DFT results

H at an interstitial site in amorphous In-Al-Zn oxide (In:Al:Zn = 3:1:2 at. ratio), site-averaged (3 sites), 2 Zn around each site / HSE (remark: a learned potential made the glass; not checked against measurements; in r2SCAN it would probably ionise first at some sites) / lowest single-hop barrier (charge -1, H moves among the metals) 0.99 eV